Calculated properties

Compound, Symmetry, System, Method, Remark, Result
tetragonal TiSn₂O₄, P4₂/mbc, "Zr-on-Sn substitution (Zr_Sn), 1/8 substitution", MS-B86bl, -, total magnetic moment per cell 2 μB; largest atomic spin magnetic moment 0.455 μB
tetragonal tungsten(VI) oxide, P4/nmm, "Fe-on-W substitution (Fe_W), 12.5% Fe substitution", DFT (r2SCAN), -, total magnetic moment per cell 4.001 μB; largest atomic spin magnetic moment 1.942 μB
rhombohedral GaZn₃Y₄, R3̄m, "neutral missing Y atom (v_Y) (next to 1 Ga and 7 Zn), 32-atom host supercell", OFR2, -, electronic DOS in a window of about ±0.4 eV centered on the Fermi energy 0.790 states/eV per atom
iron diboride, -, "(101̄0) slab, ≈10 Å thick, Fe → Co substitution at the outermost Fe sites", PBEsol+DMFT, -, maximum dynamically screened moment of a d shell in the paramagnetic state 0.419 μB; largest equal-time local magnetic moment of any d shell 1.699 μB; quasiparticle mass enhancement 1.469
Cr2Co, I4/mmm, "neutral Co vacancy, 27-atom cell, Co-rich", DFT (PBEsol), -, energy of formation 2.65 eV
dicopper tin trisulfide, -, "(010) slab, ≈11-Å-thick layer, indices in the ordered crystal's lattice basis", DFT (r2SCAN), -, E_vac − E_VBM 4.80 eV
trigonal MoAl₂Sr₃O₉, P3̄m1, "N-on-O substitution (N_O) (next to 1 Al and 1 Mo), 3.7% N substitution", SOGGA, "doubtful: the moment doesn't fit the electron count, so bands are partly filled on this k-mesh", total magnetic moment per cell 0.855 μB; largest atomic spin magnetic moment 0.078 μB
tetragonal InNi₄Ca₂Si₃, P4̄m2, "neutral Si-on-Ni antisite (Si_Ni) (site 3 of 3), 30-atom host supercell", DFT (r2SCAN), -, mean radial displacement of the defect's first coordination shell (positive outward) 0.087 angstrom; maximum atomic displacement in the host lattice 0.184 angstrom
NaCl-type cadmium sulphide, -, "vanadium-on-Cd substitution, 6.25% V substitution", PBEsol+DMFT, -, maximum dynamically screened moment of a d shell in the paramagnetic state 3.062 μB; largest equal-time local magnetic moment of any d shell 3.189 μB
orthorhombic ZrCdTlF₇, Cmcm, "Zn-on-Cd substitution (Zn_Cd), 1/4 substitution", SOGGA11, -, theoretical largest eigenvalue gap in the neighborhood of the Fermi level 5.625 eV; theoretical ε(lowest unoccupied) − ε(highest occupied) 5.625 eV
tetragonal Mn₅V₄Nb (101) surface, P4/mmm, 5.6 Å thick film, r2SCAN+rVV10, -, electron work function 4.03 eV
InAg₂Y, -, "(110) slab, ≈10 Å thick, Ag → Au substitution at the outermost Ag sites", SCAN+rVV10, -, electronic DOS in a window of about ±0.2 eV centered on the Fermi energy 0.435 states/eV per atom